Computed values

DFT-HSE06 gives RbKH2S2O6 (space group P1, #1) (1/1 superlattice) a mean nearest-neighbour (NN) distance of rubidium for a coordination number of 8 of 3.037 Å.